DFT results

Formula, Symmetry, Functional, Result
ScLaGe, P4/nmm, r2SCAN meta-GGA, size of the Sc NMR quadrupolar coupling CQ 2.00 MHz; position of the highest-frequency peak in the scandium NQR spectrum 0.429 MHz; main component Vzz of the EFG tensor at Ge 0.97 ×10²¹ V/m²; ηQ(Ge) 0.00; size of the Ge NMR quadrupolar coupling CQ 4.61 MHz; position of the highest-frequency peak in the germanium NQR spectrum 0.768 MHz
ZrNp3Tl3S8, R-3m, r2SCAN+rVV10, main component Vzz of the EFG tensor at Tl -7.38 ×10²¹ V/m²; ηQ(Tl) 0.18; main component Vzz of the EFG tensor at Zr 0.43 ×10²¹ V/m²; ηQ(Zr) 0.00; size of the Zr NMR quadrupolar coupling CQ 1.81 MHz; position of the highest-frequency peak in the zirconium NQR spectrum 0.544 MHz
IrSrLiF6, P312, r2SCAN meta-GGA, electron density-of-states effective mass 16 m0; effective density of states in the conduction band at 300 K 1.5e+21 per cm³; energy distance from the lowest conduction band to the next 0.07 eV; energy offset between the first and second valence bands 0.00 eV
C15H15BrN2O3, P-1, r2SCAN+rVV10 shifted to the HSE06 gap, direct absorption onset at α = 1 μm⁻¹ 3.99 eV; computed absorption edge offset above Eg 0.08 eV; direct absorption onset at α = 10 μm⁻¹ 4.09 eV; α at 589 nm (direct transitions only) 0.00 per μm; ideal solar cell efficiency for a 0.5 μm thick absorber with direct absorption only 0.0 %
Al3CoSc8, P6_3mc, r2SCAN meta-GGA, maximum sphere-projected spin moment 0.78 μ_B; stabilization energy of the best altermagnetic state over the best competing magnetic state -4.8 meV per magnetic atom
Ca8Sb4H2O, I4/mmm, r2SCAN + SOC, spin splitting ΔEVB 0.00 meV; spin-splitting parameter α of the valence band 0.00 eV Å; spin-splitting energy ΔE (CB) 0.00 meV; coefficient α of the linear-in-k spin splitting in the conduction band 0.00 eV Å
Al2AgPd, P4/mmm, r2SCAN meta-GGA, K0 137 GPa
RuCr3, P4/mmm, r2SCAN meta-GGA, volume 13.0 Å³ per atom
NbAgO3, R3c, r2SCAN meta-GGA, in-plane (ab) electron effective mass 1.6 m0; electron effective mass along [001] 0.97 m0
ZnK2Rb2Sb2, R-3m, r2SCAN+rVV10, energy offset between the first and second valence bands 0.00 eV
Sn2Ag2LaCa2, R-3m, r2SCAN meta-GGA, avg. Bader charge (Ca) 1.29 e; avg. Bader charge (La) 1.52 e; avg. Bader charge (Ag) -0.80 e; avg. Bader charge (Sn) -1.25 e
Ca5AuPb4, P4/mmm, r2SCAN meta-GGA, ratio of absorption cross-section to particle volume for a small sphere suspended in water at wavelengths of 400 to 700 nm 33 μm²/μm³; ratio of absorption cross-section to particle volume for a small sphere suspended in water at wavelengths of 700 to 1350 nm 3.0 μm²/μm³
NpUCe2N6, P2_1/c, r2SCAN meta-GGA, magnetic moment per atom 0.30 μ_B/atom
Fe2Cs3Cl9, P6_3/mmc, r2SCAN+U+rVV10, hull distance 0.0 meV per atom; D_calc 3.47 g/cc
RbGaSe2O8, P-3, r2SCAN meta-GGA, Rb 4p electron count per atom (filled states) 6.0; band center ε_4p − E_VBM of occupied Rb states -7.64 eV; Ga 4s electron count per atom (filled states) 0.5; band center ε_4s − E_VBM of occupied Ga states -7.14 eV; Ga 4p electron count per atom (filled states) 0.8; band center ε_4p − E_VBM of occupied Ga states -5.22 eV
C18H28CoF6O6, P-1, r2SCAN+rVV10 shifted to the HSE06 gap, refractive index n at 38° from [100] (λ = 589 nm) 1.49; refractive index at 589 nm at 27° to the c axis 1.60; refractive index n at 56° from [100] (λ = 589 nm) 1.66